Computed values

Within HSE06 hybrid DFT, rhombohedral Ag2PtBr6 (space group R-3, No. 148) is found to have a calculated band gap of 2.1 eV.

hexagonal U2Mo (space group P6/mmm, No. 191) was studied in r2SCAN meta-GGA, where its bulk modulus equals 184 GPa.

Within r2SCAN meta-GGA, NbIr (space group Pmma) is found to have a formation energy of -0.6 eV/atom.

Within r2SCAN meta-GGA, KCrSe (space group P4/nmm) is found to have a density of 3.80 g/cm³, an energy above competing phases of 182 meV/atom, a cohesive energy of 3.04 eV/atom and a states at Fermi level of 0.04 per eV per atom.

Cr5Ga (space group C2/m) was studied in HSE06 hybrid DFT, where its calculated band gap equals 0.4 eV.

rhombohedral Fe2O3 (space group R-3, No. 148) was studied in r²SCAN+U, where its formation energy equals -1.6 eV/atom. In experiments on Fe2O3 (R-3c), the formation enthalpy is -825.5 kJ/mol (298 K).

K2AgFeI6 (space group P21/c) was studied in r²SCAN+rVV10, where its volume equals 35 Å³/atom.

Within r²SCAN+U fit to orders, orthorhombic CoIBr (space group I2_12_12_1, No. 24) (transition: Néel) is found to have a mean-field Néel temperature by the fit to orders of 103 K, a Curie-Weiss temperature by the fit to orders of -103 K, a magnon bandwidth by the fit to orders of 18 meV and a magnon speed by the fit to orders of 7.3 km/s.